Simulation summary

With r2SCAN+rVV10, we obtain for a P atom (in C4H10O3P; bonded to 3 O and C) of reacted BuPO3H2 (split into C4H10O3P (on Si) and H (on O)) on dried a-SiO2 with strained, exposed Si atoms and 1.4 free OH groups per nm² (θ = 0.69 nm⁻²) (remark: one small patch, and a learned potential made the glass; the surface is metastable, as it has a lower form; other products may be lower) a shortest bond length P-O of 1.48 Å, a longest bond length P-O of 1.59 Å, a bond length P-C of 1.78 Å and a height above the adsorbate-free surface's top heavy atom of 1.2 Å.